When the neutral point defect v_Mg (6-fold site) in ordered MgSi0.5Ge0.5O3 (space group Cm) (pure-element reservoirs, 30-atom supercell) is calculated with DFT-PBE, the formation enthalpy is 7.96 eV. When the neutral point defect v_O (site 1 of 2) in ordered Hf0.5Zr0.5SiO4 (space group I-4m2) (pure-element reservoirs, 36-atom supercell) is calculated with MACE-MPA-0 (machine-learned potential), the formation enthalpy is 5.52 eV. When the neutral point defect v_Si (site 6 of 9) in ordered Sn0.1Si0.9 (space group Cm) (Si-rich case, periodic cell with 30 atoms) is calculated with SevenNet-0 (machine-learned potential), the formation enthalpy is 2.27 eV. We ran DFT-PBE on a neutral Mg vacancy in MgSb2O6 (space group P42/mnm) (36-atom cell, from the pure elements) and found that its formation enthalpy is 9.65 eV. When the neutral point defect Ti_Hf in ordered Hf0.5Ti0.5Si2 (space group Amm2) (pure-element reservoirs, 30-atom supercell) is calculated with DFT-r2SCAN (remark: doubtful: it includes the strain energy of another functional's geometry), the formation enthalpy is 0.06 eV. When the neutral point defect Cd_i in ordered Cd0.5Hg0.5S0.5Se0.5 (space group R3m) (pure-element reservoirs, 28-atom supercell) is calculated with PET-OMat-S (machine-learned potential), the formation enthalpy is 0.91 eV. When a neutral C vacancy in SiC (space group I4/mmm) (under +2% of biaxial strain in the (001) plane, 32-atom cell, Si-rich) is calculated with vdW-DF-cx (remark: doubtful: it includes the strain energy of another functional's geometry), the formation enthalpy is 1.34 eV. When the neutral point defect v_N in GaN (N-rich case, periodic cell with 36 atoms) is calculated with DFT-PBEsol, the formation enthalpy is 3.94 eV. When the neutral point defect Hg_i in ordered Hg0.5Zn0.5Se0.5Te0.5 (space group P3m1) (pure-element reservoirs, 36-atom supercell) is calculated with MACE-MPA-0 (machine-learned potential), the formation enthalpy is 1.49 eV. When the neutral point defect Rh_Ir (site 1 of 2) in Ir3RhO8 (space group Cmmm) (pure-element reservoirs, 24-atom supercell) is calculated with PET-OMat-S (machine-learned potential), the formation enthalpy is -0.19 eV. When the neutral point defect v_Pt in half-Heusler SnPtTi (space group F-43m) (pure-element reservoirs, 24-atom supercell) is calculated with DFT-r2SCAN, the formation enthalpy is 3.89 eV. When a neutral Au vacancy in AuCu3Sn4 (space group P2/m) (32-atom cell, from the pure elements) is calculated with DFT-PBE, the formation enthalpy is 0.85 eV. We ran DFT-r2SCAN on the neutral point defect v_Br in ordered CsCl0.5Br0.5 (space group P4/mmm) (pure-element reservoirs, 32-atom supercell) and found that its formation enthalpy is 4.56 eV. We ran DFT-PBEsol on the neutral point defect v_F in CoF2 (space group P42/mnm) (-1.6% biaxial (001) strain, 24-atom supercell, F-rich conditions) and found that its formation enthalpy is 4.45 eV. When a neutral P interstitial in GaAlNP (space group P3m1) (under +0.8% of biaxial strain in the (0001) plane, 32-atom cell, from the pure elements) is calculated with MACE-MPA-0 (machine-learned potential), the formation enthalpy is 2.08 eV. We ran DFT-PBEsol on the neutral point defect v_Ti (site 2 of 2) in ordered Ba0.5Sr0.5TiO3 (space group R3m) (pure-element reservoirs, 30-atom supercell) and found that its formation enthalpy is 14.87 eV. When the neutral point defect Cd_Te in ordered Cd0.5Hg0.5S0.5Te0.5 (space group P3m1) ((0001) biaxial strain ε = +0.8% (indexed on the ordered crystal's axes), 36 atoms per cell, elemental reference states) is calculated with DFT-PBEsol, the formation enthalpy is 1.96 eV. We ran DFT-PBEsol on a neutral Ge vacancy in Si2CGe (space group P3m1) (36-atom cell, from the pure elements) and found that its formation enthalpy is -1.54 eV. When the neutral point defect v_Ge (site 6 of 7) in ordered Si0.125Ge0.875 (space group Cm) (Ge-rich case, periodic cell with 32 atoms) is calculated with PET-OMAD-S (machine-learned potential), the formation enthalpy is 2.27 eV. When the neutral point defect v_Mo (site 2 of 2) in MoSnS2Se2 (space group P3m1) (pure-element reservoirs, 36-atom supercell) is calculated with PET-MAD-S 1.6 (machine-learned potential) (remark: doubtful: it includes the strain energy of another functional's geometry), the formation enthalpy is 4.84 eV. When the neutral point defect Mo_Cu (3-fold site) in MoSnCu2S6 (space group R3) (pure-element reservoirs, 30-atom supercell) is calculated with RPBE (remark: doubtful: it includes the strain energy of another functional's geometry), the formation enthalpy is -0.41 eV. We ran DFT-PBE on the neutral point defect v_Se in ordered CdS0.75Se0.25 (space group P3m1) (pure-element reservoirs, 32-atom supercell) (remark: doubtful: it includes the strain energy of another functional's geometry) and found that its formation enthalpy is 2.34 eV. When a neutral Li-on-Ag antisite in Heusler LiAg2Sn (space group Fm-3m) (32-atom cell, from the pure elements) is calculated with DFT-PBEsol (remark: doubtful), the formation enthalpy is -0.55 eV. When the neutral point defect v_Ga (site 3 of 3) in ordered In0.2Ga0.6Al0.2As (space group Cm) (pure-element reservoirs, 30-atom supercell) is calculated with DFT-PBE (remark: doubtful), the formation enthalpy is 3.19 eV. We ran PET-OMat-S (machine-learned potential) on a neutral C vacancy in rock-salt ZrC (space group Fm-3m) (32-atom cell, Zr-rich) and found that its formation enthalpy is -0.67 eV. We ran DFT-PBEsol on the neutral point defect Bi_i in Bi2O2Se (space group I4/mmm) (pure-element reservoirs, 25-atom supercell) and found that its formation enthalpy is 5.68 eV. When the neutral point defect v_N in a sheet of AlN (N-rich case, periodic cell with 32 atoms) is calculated with PBE+D3(BJ) (remark: doubtful: it includes the strain energy of another functional's geometry), the formation enthalpy is 5.24 eV. We ran DFT-r2SCAN on the neutral point defect v_Si (site 2 of 2) in ordered Ge0.25Si0.75O2 (space group C2) (pure-element reservoirs, 24-atom supercell) and found that its formation enthalpy is 16.73 eV. We ran PET-MAD-S 1.6 (machine-learned potential) on a neutral N interstitial in Ti3Ag (space group P63/mmc) (24-atom cell, Ag-rich) and found that its formation enthalpy is -4.49 eV. Experiment gives Ir (Fm-3m) a vacancy formation energy of 1.97 eV. When a neutral Ir vacancy in fcc Ir (space group Fm-3m) (27-atom cell, from the pure elements) is calculated with DFT-PBE (remark: doubtful), the formation enthalpy is 2.13 eV. We ran DFT-PBEsol on the neutral point defect Ta_Nb in ordered Ta0.75Nb0.25 (space group Fm-3m) (Nb-rich case, periodic cell with 32 atoms) and found that its formation enthalpy is -0.01 eV. When the neutral point defect v_Ta in Al6TaTi (space group Cmmm) (pure-element reservoirs, 32-atom supercell) is calculated with rev-vdW-DF2 (remark: doubtful: it includes the strain energy of another functional's geometry), the formation enthalpy is 1.91 eV.